{"formula": "GeSiO4", "sg": "Cmmm", "case": "[001], [100] shear strain component = +3.38%", "xc": "MACE-MPA-0+D3(BJ) (machine-learned potential)", "remark": "without LO-TO splitting", "highest Γ-point phonon frequency [cm⁻¹]": 880}